Calculated properties

A Ga atom (bonded to 4 O; 3.50 Å from the defect) at an O vacancy holding two H (charge +2; as one H on metal and a hydroxyl; the missing O was bonded to 2 In and 2 Ga; nearest metals Ga at 1.9 Å, In at 2.2 Å, In at 2.3 Å, Ga at 3.3 Å and Ga at 3.5 Å) in In-Ga-O in the amorphous phase (In:Ga at. ratio 2:1) was studied in r²SCAN (remark: such values missed their lab check; a learned potential made the glass), where its quadrupole coupling C_Q of ⁷¹Ga equals -13.2 MHz and its field-gradient asymmetry η equals 0.79.